Computed values

formula  space group  theory  directionally averaged hole effective mass (harmonic mean) [m_0]
rhombohedral Pb4CdS3Se2  R3m  DFT-PBEsol  0.203